Calculated properties

PbCdSe2 (space group P4/mmm), at 1.5 GPa by r²SCAN → theoretical band gap E_g 0.00 eV
Mg3ZnS2Se2 (space group P3m1) by HSE06 → theoretical band gap E_g 3.20 eV